First-principles data

compound & symmetry & theory & result \\
\hline
La₄PtN₂ & Cmcm & r²SCAN & mean atoms-in-molecules (AIM) charge on La 1.41 e; mean atoms-in-molecules (AIM) charge on Pt -2.01 e; mean atoms-in-molecules (AIM) charge on N -1.81 e \\
Ti₁₁Rh₄Pd₉ & Cmmm & r²SCAN & mean atoms-in-molecules (AIM) charge on Ti 1.41 e; mean atoms-in-molecules (AIM) charge on Rh -1.31 e; mean atoms-in-molecules (AIM) charge on Pd -1.13 e \\
La₇SiBi₂N₂ & I4/mmm & r2SCAN+rVV10 & mean atoms-in-molecules (AIM) charge on La 1.30 e; mean atoms-in-molecules (AIM) charge on Si -1.99 e; mean atoms-in-molecules (AIM) charge on Bi -1.74 e; mean atoms-in-molecules (AIM) charge on N -1.81 e \\
K₂Np₂O₇ & Imma & r2SCAN+U & mean atoms-in-molecules (AIM) charge on K 0.88 e; mean atoms-in-molecules (AIM) charge on Np 2.87 e; mean atoms-in-molecules (AIM) charge on O -1.07 e \\
C10H20CuN2O4 & P1 & r2SCAN+rVV10 & mean atoms-in-molecules (AIM) charge on N -1.13 e; mean atoms-in-molecules (AIM) charge on H 0.10 e; mean atoms-in-molecules (AIM) charge on Cu 1.15 e; mean atoms-in-molecules (AIM) charge on C 0.41 e; mean atoms-in-molecules (AIM) charge on O -1.25 e \\
Ca₃LaSi₈ & P-4m2 & r²SCAN & mean atoms-in-molecules (AIM) charge on Ca 1.37 e; mean atoms-in-molecules (AIM) charge on La 1.42 e; mean atoms-in-molecules (AIM) charge on Si -0.69 e \\
MgRu4Sn3 & I4/mmm & r²SCAN & mean atoms-in-molecules (AIM) charge on Mg 1.62 e; mean atoms-in-molecules (AIM) charge on Ru -0.85 e; mean atoms-in-molecules (AIM) charge on Sn 0.59 e \\
Ba₂RhPdGa₆ & R-3m & r²SCAN & mean atoms-in-molecules (AIM) charge on Ba 1.22 e; mean atoms-in-molecules (AIM) charge on Rh -1.02 e; mean atoms-in-molecules (AIM) charge on Pd -0.95 e; mean atoms-in-molecules (AIM) charge on Ga -0.08 e \\
K3Pd3As2 & R-3m & r2SCAN+rVV10 & mean atoms-in-molecules (AIM) charge on K 0.75 e; mean atoms-in-molecules (AIM) charge on Pd -0.31 e; mean atoms-in-molecules (AIM) charge on As -0.66 e \\
Hf₂CuN & Cmcm & r²SCAN & mean atoms-in-molecules (AIM) charge on Hf 1.55 e; mean atoms-in-molecules (AIM) charge on Cu -1.09 e; mean atoms-in-molecules (AIM) charge on N -2.01 e \\
Rb₂Na(CO₃)₂ & R-3m & r²SCAN & mean atoms-in-molecules (AIM) charge on Rb 0.88 e; mean atoms-in-molecules (AIM) charge on Na 0.91 e; mean atoms-in-molecules (AIM) charge on C 2.38 e; mean atoms-in-molecules (AIM) charge on O -1.24 e \\
C₉H₁₂N₂O₂S & P2₁ & r2SCAN+rVV10 & mean atoms-in-molecules (AIM) charge on C 0.05 e; mean atoms-in-molecules (AIM) charge on H 0.12 e; mean atoms-in-molecules (AIM) charge on O -1.41 e; mean atoms-in-molecules (AIM) charge on N -1.40 e; mean atoms-in-molecules (AIM) charge on S 3.71 e \\
Cs2Pt3US6 & Fmmm & r2SCAN+rVV10 & mean atoms-in-molecules (AIM) charge on Cs 0.83 e; mean atoms-in-molecules (AIM) charge on Pt 0.16 e; mean atoms-in-molecules (AIM) charge on U 2.08 e; mean atoms-in-molecules (AIM) charge on S -0.70 e \\
CuAg4Ga4 & I4/mmm & r²SCAN & mean atoms-in-molecules (AIM) charge on Cu 0.10 e; mean atoms-in-molecules (AIM) charge on Ag -0.14 e; mean atoms-in-molecules (AIM) charge on Ga 0.12 e \\
TeO₂ & C2/c & r2SCAN+rVV10 & mean atoms-in-molecules (AIM) charge on Te 2.42 e; mean atoms-in-molecules (AIM) charge on O -1.21 e \\
NiPd₂As₂ & Ibam & r²SCAN & mean atoms-in-molecules (AIM) charge on Ni 0.06 e; mean atoms-in-molecules (AIM) charge on Pd -0.07 e; mean atoms-in-molecules (AIM) charge on As 0.04 e \\
Ca₃MnI₈ & R-3m & r2SCAN+U+rVV10 & mean atoms-in-molecules (AIM) charge on Ca 1.51 e; mean atoms-in-molecules (AIM) charge on Mn 1.23 e; mean atoms-in-molecules (AIM) charge on I -0.72 e \\
CsGaUI6 & P-31c & r2SCAN+U & mean atoms-in-molecules (AIM) charge on Cs 0.86 e; mean atoms-in-molecules (AIM) charge on Ga 0.60 e; mean atoms-in-molecules (AIM) charge on U 2.04 e; mean atoms-in-molecules (AIM) charge on I -0.58 e \\
Y₃Cu₇Zn₂ & R-3m & r²SCAN & mean atoms-in-molecules (AIM) charge on Y 1.57 e; mean atoms-in-molecules (AIM) charge on Cu -0.62 e; mean atoms-in-molecules (AIM) charge on Zn -0.20 e \\
Rb2K4Zn2O5 & C2/m & r²SCAN & mean atoms-in-molecules (AIM) charge on Rb 0.80 e; mean atoms-in-molecules (AIM) charge on K 0.80 e; mean atoms-in-molecules (AIM) charge on Zn 1.05 e; mean atoms-in-molecules (AIM) charge on O -1.38 e \\
Sc2VO5 & C2 & r2SCAN+U & mean atoms-in-molecules (AIM) charge on Sc 2.11 e; mean atoms-in-molecules (AIM) charge on V 2.19 e; mean atoms-in-molecules (AIM) charge on O -1.28 e \\
VNi₉Zn₂ & P4/mmm & r²SCAN & mean atoms-in-molecules (AIM) charge on V 1.17 e; mean atoms-in-molecules (AIM) charge on Ni -0.20 e; mean atoms-in-molecules (AIM) charge on Zn 0.31 e \\
Ca₂RuGa₂ & Immm & r²SCAN & mean atoms-in-molecules (AIM) charge on Ca 1.35 e; mean atoms-in-molecules (AIM) charge on Ru -1.45 e; mean atoms-in-molecules (AIM) charge on Ga -0.63 e \\
YAl₆Si₁₈O₂N₃₀ & P1 & r²SCAN & mean atoms-in-molecules (AIM) charge on Y 2.10 e; mean atoms-in-molecules (AIM) charge on Al 2.52 e; mean atoms-in-molecules (AIM) charge on Si 3.19 e; mean atoms-in-molecules (AIM) charge on O -1.73 e; mean atoms-in-molecules (AIM) charge on N -2.37 e \\
ScTa₂Mn₉ & R-3m & r²SCAN & mean atoms-in-molecules (AIM) charge on Sc 1.56 e; mean atoms-in-molecules (AIM) charge on Ta 0.62 e; mean atoms-in-molecules (AIM) charge on Mn -0.31 e \\
BaSrIn2 & P4/mmm & r²SCAN & mean atoms-in-molecules (AIM) charge on Ba 1.13 e; mean atoms-in-molecules (AIM) charge on Sr 1.28 e; mean atoms-in-molecules (AIM) charge on In -1.20 e \\
La5ZnTe4 & I4/m & r2SCAN+rVV10 & mean atoms-in-molecules (AIM) charge on La 1.46 e; mean atoms-in-molecules (AIM) charge on Zn -1.61 e; mean atoms-in-molecules (AIM) charge on Te -1.43 e \\
Ag₅ZnF₈ & I-4 & r²SCAN & mean atoms-in-molecules (AIM) charge on Ag 0.86 e; mean atoms-in-molecules (AIM) charge on Zn 1.51 e; mean atoms-in-molecules (AIM) charge on F -0.73 e \\
C₁₄H₁₉NO & C2 & r2SCAN+rVV10 & mean atoms-in-molecules (AIM) charge on C 0.08 e; mean atoms-in-molecules (AIM) charge on H 0.07 e; mean atoms-in-molecules (AIM) charge on O -1.27 e; mean atoms-in-molecules (AIM) charge on N -1.33 e \\
K₂NbI₈ & C2/m & r2SCAN+rVV10 & mean atoms-in-molecules (AIM) charge on K 0.84 e; mean atoms-in-molecules (AIM) charge on Nb 1.78 e; mean atoms-in-molecules (AIM) charge on I -0.43 e \\
Cs₂TiNb₆O₁₈ & P-3m1 & r²SCAN & mean atoms-in-molecules (AIM) charge on Cs 0.92 e; mean atoms-in-molecules (AIM) charge on Ti 2.42 e; mean atoms-in-molecules (AIM) charge on Nb 2.87 e; mean atoms-in-molecules (AIM) charge on O -1.19 e \\
BaSr₂Ag₃ & P4/mmm & r²SCAN & mean atoms-in-molecules (AIM) charge on Ba 1.11 e; mean atoms-in-molecules (AIM) charge on Sr 1.29 e; mean atoms-in-molecules (AIM) charge on Ag -1.23 e \\